Zn4Si3GeN8 in P1, neutral Zn vacancy (site 1 of 4), 32-atom cell, from the pure elements by GGA-PBEsol → ΔE<sub>f</sub> 5.1 eV
Ba in Im-3m, neutral C interstitial, 32-atom cell, from the pure elements by r²SCAN+D3(BJ) (remark: doubtful: it includes the strain energy of another functional's geometry) → ΔE<sub>f</sub> 1.9 eV